Q: What does r2SCAN give for monoclinic Ge1 O7 Sc2 Si1 in Cm, No. 8?
A: The volume is 12 Å³/atom.

Task: estimate the PW91 result for a 2D sheet of O1 Pb1.
Answer: electron affinity 1.8 eV

Q: What does r2SCAN give for hcp Nb in P63/mmc, No. 194?
A: The density of states within about 0.2 eV of the Fermi level is 1.318 states/eV per atom and the mean Fermi velocity is 4.945 10⁵ m/s.

Task: estimate the PET-MAD-S 1.6 (machine-learned potential) result for a 2D sheet of I2 Sn1 (remark: without LO-TO splitting).
Answer: highest zone-center phonon frequency 143 cm-1